Computed values

Co2NiGe2 (11-20) surface in No. 187, 7.7 Å thin film by LDA (remark: not the ground state) -> magnetic moment 0.33 μB per atom
HfS2Br2, Te substituting for S (site 2 of 2) in a sheet, 1 in 12 by sX-LDA -> ionisation energy 6.50 eV
Pt2IrZr in No. 123, neutral Zr vacancy, 32-atom cell, μ_i = μ_i(pure element) by r2SCAN -> E_f 5.38 eV
PbCd2SeTe2 in Cm by r2SCAN -> electron band mass 0.36 mₑ